- Cu3Sn (I4/mmm), (100)-oriented surface, film 3.8 angstroms in thickness: r2SCAN meta-GGA mean distance to the nearest neighbour 2.531 Å, distance between the film's outermost nuclei 2.589 Å, shortest distance between two atoms 2.482 Å
- ordered TiSi0.5Ge1.5 (C222), neutral silicon-site vacancy, 36 atoms per supercell, pure elements as reference: HSE06 hybrid DFT (remark: doubtful: it includes the strain energy of another functional's geometry) formation energy 2.12 eV
- CsAlH2 (Cmcm): r2SCAN meta-GGA volume 23.9 Å³ per atom
- HfNb6AlC4 (P-6m2), neutral hafnium-on-niobium antisite defect (site 2 of 3), supercell size: 48 atoms: r2SCAN meta-GGA density of states within about 0.4 eV of the Fermi level 0.425 states/eV per atom
- willemite-II Si3N4, substitutional oxygen impurity at the nitrogen site, substituted fraction x = 1/16: GGA-PBEsol computed widest gap near the Fermi level 3.651 eV, computed gap between filled and empty levels 0.000 eV [expt.: undoped Si3N4 (amorphous): band gap 5.0 eV (approximate value)]
- Pd3NiGe4 (Pm): GGA-PBEsol volume 15.2 Å³ per atom
- KGeF3 (P21/m): HSE06 hybrid DFT computed band gap 5.21 eV
- Ag2PbMnCl6 (R-3): HSE06 hybrid DFT lattice constant a 6.846 Å, lattice constant c 19.71 Å, density 4.300 g/cm³, mean distance to the nearest neighbour 2.608 Å, mean distance from Ag to its 6 nearest neighbours 2.843 Å